DFT results

According to rev-vdW-DF2, the reaction Al(iPr-amd)* → Al* + iPr-amd* on Al-terminated Ni2Al3(10-11) (iPr-amd: N,N'-diisopropylacetamidinate) (remark: DFT didn't follow the whole path) has a stretched Al-N bond length in the TS geometry (bond breaking) of 2.50 angstrom, a ν‡ (magnitude of the imaginary frequency, fixed slab) of 78 1/cm, a net atomic Bader charges summed over the adsorbate in the transition state of -1.03 e and a ZPE difference between transition state and initial state of 0.03 eV.
At the rev-vdW-DF2 level, the reaction Al(CH3CH(CH2)CH3)2(iPr-amd)* → Al(CH3CH(CH2)CH3)2* + iPr-amd* on Al-terminated NiAl(100) (iPr-amd: N,N'-diisopropylacetamidinate) shows a stretched Al-N bond length in the TS geometry (bond breaking) of 2.94 angstrom, a ν‡ (magnitude of the imaginary frequency, fixed slab) of 79 1/cm and a ZPE difference between transition state and initial state of -0.05 eV.
According to rev-vdW-DF2, the reaction Al(Me-amd)Cl* → AlCl* + Me-amd* on Al/Cu-terminated θ-CuAl2(101) (Me-amd: N,N'-dimethylacetamidinate) (remark: the surface itself rearranges; DFT didn't follow the whole path) has a stretched Al-N bond length in the TS geometry (bond breaking) of 2.68 angstrom, a ν‡ (magnitude of the imaginary frequency, fixed slab) of 66 1/cm, a net atomic Bader charges summed over the adsorbate in the transition state of -0.63 e and a ZPE difference between transition state and initial state of 0.02 eV.